First-principles data

Compound; Case; Theory; Remark; Result
GaN(0001) at an Cl coverage of 3/4 relative to the outermost Ga atoms; one impact of a neutral 25 eV Ar atom, perpendicular incidence, impact site 0.1 Å from the centre of the largest hollow among the top atoms, path missing Ga (0.1 Å below the top) by 0.89 Å and N (0.7 Å below the top) by 0.96 Å, slab temperature 0 K, depth origin at the host's highest atom, increasing downward; r2SCAN molecular dynamics; one trajectory, not a mean; "total kinetic energy of the slab atoms after 40.8 fs 5.55 eV; total kinetic energy of the slab atoms after 42.7 fs 7.21 eV; total kinetic energy of the slab atoms after 77.6 fs 8.79 eV; total kinetic energy of the slab atoms after 116.9 fs 6.03 eV; total kinetic energy of the slab atoms after 155.8 fs 8.55 eV; total kinetic energy of the slab atoms after 195.1 fs 11.40 eV"
Cl/Si₀.₅Ge₀.₅(100)-(2×1) at a coverage of 1 Cl per dimer atom; one impact of a neutral 50 eV Ar atom, incident along the surface normal, aim point 0.1 Å from the topmost Si, trajectory 0.64 Å from Cl (1.9 Å above the top) and 0.10 Å from a top Si, T = 0 K, depth measured down from the topmost host atom (negative above); r2SCAN molecular dynamics; one trajectory, not a mean; "total kinetic energy of the slab atoms after 34.1 fs 33.41 eV; total kinetic energy of the slab atoms after 58.4 fs 31.90 eV; total kinetic energy of the slab atoms after 92.4 fs 24.09 eV; total kinetic energy of the slab atoms after 174.7 fs 15.74 eV; total kinetic energy of the slab atoms after 221.2 fs 13.88 eV; total kinetic energy of the slab atoms after 263.2 fs 12.43 eV"